{"formula": "Ir6Ge2Si", "sg": "P-6, no. 174", "xc": "r2SCAN meta-GGA", "heat of formation [eV/atom]": -0.08}
{"formula": "Zr2SnS5Se", "sg": "P3m1", "xc": "rVV10", "calculated direct band gap [eV]": 1.034}
{"formula": "VNaCl6", "sg": "R-3, no. 148", "xc": "DD-PBE0", "calculated direct band gap [eV]": 2.599}
{"formula": "HfGeO4", "sg": "I-4m2", "xc": "AM05", "mean electronic dielectric constant ε∞": 4.153, "isotropically averaged refractive index n(λ → ∞)": 2.038, "optical anisotropy Δn (ne − no)": 0.015}
{"formula": "HSbS2", "sg": "C2/m, no. 12", "case": "+2.4% equibiaxial strain in (010)", "xc": "HSE06+D3(BJ)", "remark": "without LO-TO splitting", "highest-frequency Γ mode without LO–TO splitting [1/cm]": 2629}
{"formula": "ordered BiSbS0.5Se0.5Te2", "sg": "Cm, no. 8", "xc": "r2SCAN+D3(BJ)", "calculated energy gap [eV]": 0.64}
{"formula": "Zn3BeS2Se2", "sg": "Pm, no. 6", "xc": "rSCAN", "calculated direct band gap [eV]": 2.334}
{"formula": "tetradymite-type Hf2PTe2", "sg": "R-3m, no. 166", "xc": "r2SCAN+D3(BJ)", "remark": "without LO-TO splitting", "highest-frequency Γ mode without LO–TO splitting [1/cm]": 349}